Simulation summary

crystal	system	functional	remark	bonded O–P distance [Å]	acceptor···H separation in the H bond accepted from O–H [Å]	height relative to the topmost heavy atom of the surface before adsorption [Å]
α-cristobalite SiO2(101) with 2.4 OSiMe3 and 2.4 OH per nm²	O atom (in a molecule with no bond to the surface; bonded to P; accepting an H bond from O) of intact adsorbed BuPO3H2, coverage 0.61 per nm²	r²SCAN+rVV10	one of several forms of this termination	1.49	1.60	-1.9